crystal	symmetry	system	method	remark	result
ferroelectric LiNbO3	-	interstitial platinum atom	DFT-r2SCAN	the spin is unsure; a lower state may be missing	number of singly occupied orbitals in the -2 charge state 0.0
CaF2	Fm-3m	Bi on Ca's site	DFT-r2SCAN	-	number of singly occupied orbitals in the +3 charge state 0.0; number of singly occupied orbitals in the +2 charge state 1; number of singly occupied orbitals in the +1 charge state 0.0; number of singly occupied orbitals in the -1 charge state 0.0; number of singly occupied orbitals in the -2 charge state 1; number of singly occupied orbitals in the -3 charge state 0.0
cristobalite-like GeSe2	I-42d, No. 122	interstitial tantalum atom	r2SCAN+rVV10	the spin is unsure; a lower state may be missing	number of singly occupied orbitals in the +3 charge state 2; number of singly occupied orbitals in the +2 charge state 1; number of singly occupied orbitals in the 0 charge state 1; number of singly occupied orbitals in the -2 charge state 1; number of singly occupied orbitals in the -3 charge state 0.0; Ta site-projected magnetic moment inside the PAW augmentation sphere, defect charge +3 1.10 Bohr magnetons
alpha-TeO2	-	palladium replacing tellurium	DFT-r2SCAN	the spin is unsure	number of singly occupied orbitals in the +4 charge state 0.0; number of singly occupied orbitals in the +3 charge state 1; number of singly occupied orbitals in the +2 charge state 0.0; number of singly occupied orbitals in the +1 charge state 1; number of singly occupied orbitals in the -1 charge state 1; number of singly occupied orbitals in the -2 charge state 0.0
zinc-blende GaP	F-43m, No. 216	interstitial manganese atom	DFT-r2SCAN	a lower state may be missing	number of singly occupied orbitals in the +2 charge state 5; number of singly occupied orbitals in the +1 charge state 4; number of singly occupied orbitals in the 0 charge state 3; Mn site-projected magnetic moment inside the PAW augmentation sphere, defect charge +2 3.97 Bohr magnetons; Mn site-projected magnetic moment inside the PAW augmentation sphere, defect charge +1 3.42 Bohr magnetons; Mn site-projected magnetic moment inside the PAW augmentation sphere, defect charge 0 2.95 Bohr magnetons
ferroelectric LiTaO3	R3c	Au on Ta's site	DFT-r2SCAN	the spin is unsure	number of singly occupied orbitals in the +3 charge state 3; number of singly occupied orbitals in the +2 charge state 2; number of singly occupied orbitals in the +1 charge state 1; number of singly occupied orbitals in the 0 charge state 0.0; number of singly occupied orbitals in the -1 charge state 1; number of singly occupied orbitals in the -3 charge state 1
zinc-blende InSb	F-43m, No. 216	niobium replacing indium	r2SCAN+rVV10	the spin is unsure	number of singly occupied orbitals in the 0 charge state 2; Nb site-projected magnetic moment inside the PAW augmentation sphere, defect charge 0 1.38 Bohr magnetons
Al7BN8	Cm, No. 8	calcium replacing boron, alloy with ordered site occupancies	DFT-r2SCAN	-	number of singly occupied orbitals in the 0 charge state 1; number of singly occupied orbitals in the -1 charge state 0.0
InAl3P4	P-43m	Pd on Al's site, an ordered alloy	DFT-r2SCAN	the spin is unsure	number of singly occupied orbitals in the +2 charge state 1; number of singly occupied orbitals in the +1 charge state 0.0; number of singly occupied orbitals in the 0 charge state 1; number of singly occupied orbitals in the -2 charge state 1; Pd site-projected magnetic moment inside the PAW augmentation sphere, defect charge +2 0.19 Bohr magnetons; Pd site-projected magnetic moment inside the PAW augmentation sphere, defect charge 0 0.28 Bohr magnetons
zeta-Nb2O5	-	potassium replacing niobium	DFT-r2SCAN	-	number of singly occupied orbitals in the +4 charge state 2; number of singly occupied orbitals in the +3 charge state 1; number of singly occupied orbitals in the 0 charge state 0.0; number of singly occupied orbitals in the -1 charge state 1; number of singly occupied orbitals in the -2 charge state 0.0; number of singly occupied orbitals in the -4 charge state 0.0
rhombohedral Sb2Te3	R-3m	Mn on Sb's site	r2SCAN+rVV10	-	number of singly occupied orbitals in the -1 charge state 5; Mn site-projected magnetic moment inside the PAW augmentation sphere, defect charge -1 4.34 Bohr magnetons
Ge4SeS3	P-1, No. 2	carbon replacing sulfur, atomically ordered alloy, substitution at the 2i Wyckoff site, 3 neighbouring Ge atoms, average site–Ge distance 2.43 Å	r2SCAN+rVV10	-	number of singly occupied orbitals in the 0 charge state 0.0; number of singly occupied orbitals in the -1 charge state 1; number of singly occupied orbitals in the -2 charge state 0.0; C site-projected magnetic moment inside the PAW augmentation sphere, defect charge -1 0.06 Bohr magnetons